Computed values

| compound | symmetry | theory | result |
|---|---|---|---|
| SrWF6 | P-1 | HSE | calculated energy band gap 2.32 eV |
| Rb2PdI2Cl2 | Pmm2 | r2SCAN + spin-orbit coupling | spin splitting ΔE_VB 0.00 meV; valence-band spin-splitting strength α_v 0.08 eV Å; conduction-electron spin splitting 0.00 meV |
| SrLaIr2Ge4 | Amm2 | r²SCAN | unscreened plasma energy of the conduction electrons 4.32 eV; smallest eigenvalue of the unscreened plasma frequency tensor 2.43 eV; lowest plasmon energy 15.20 eV; quasi-static Q_LSPR (−ε_1/ε_2) at 633 nm 0.18; solar-weighted absorptance of an optically thick sample 45 %; visible light transmittance of a 10 nm film 36 % |
| PuOBr (plutonium(III) oxybromide) | P4/nmm | r2SCAN+U | bromine 4p occupation number per atom 5.3; centroid of the occupied Br 4p PDOS (E_VBM = 0) -3.49 eV |